Cd4SSe2Te (R3m) / optB88-vdW (remark: doubtful: it includes the strain energy of another functional's geometry) / formation energy per atom: -0.56 eV/atom
Sc$_2$Se$_7$Si$_2$ (C2/m) / AM05 / formation energy per atom: -0.79 eV/atom
TiFeCo$_3$Au intermetallic (R3m) / r2SCAN+rVV10 (remark: doubtful) / formation energy per atom: -0.19 eV/atom
GaAl2As2P (I-4m2) / PET-MAD-S 1.6 (machine-learned potential) / formation energy per atom: -0.59 eV/atom
Al$_3$As$_4$In$_3$P$_2$ (P3m1) / SCAN (remark: doubtful: it includes the strain energy of another functional's geometry) / formation energy per atom: -0.46 eV/atom
B$_3$N$_4$Sc (P$\bar{4}$3m) / LDA / formation energy per atom: -0.97 eV/atom
Mo$_2$Se$_5$Te$_3$W$_2$ (P3m1) / HSE06 (remark: doubtful: it includes the strain energy of another functional's geometry) / formation energy per atom: -0.48 eV/atom
zirconium titanium aluminum boride (ZrTi$_2$AlB) (P4/mmm) / HSE06 / formation energy per atom: -0.45 eV/atom
C$_2$OZr$_6$ (P$\bar{3}$1m) / PBEsol / formation energy per atom: -1.06 eV/atom
Br$_2$Cl$_4$Cs$_2$Pb (I4/mmm) / HSE06 / formation energy per atom: -1.38 eV/atom
TiRhPdAg intermetallic (Pmmm) / TPSS (remark: doubtful: it includes the strain energy of another functional's geometry) / formation energy per atom: -0.42 eV/atom
Mg$_2$CdSc$_6$Zn$_3$ intermetallic (Cmmm) / r2SCAN+SOC (remark: doubtful: it includes the strain energy of another functional's geometry) / formation energy per atom: -0.29 eV/atom
GeMg$_2$Se$_6$Ti (R3) / PBEsol / formation energy per atom: -0.80 eV/atom
CsH$_6$K$_2$N$_3$ (Cm) / r2SCAN / formation energy per atom: -0.40 eV/atom
calcium silver selenide (CaAg$_2$Se$_2$) (P$\bar{3}$m1) / SCAN+rVV10 / formation energy per atom: -0.94 eV/atom
Al$_2$AsB$_2$P$_3$ (P3m1) / BEEF-vdW / formation energy per atom: -0.15 eV/atom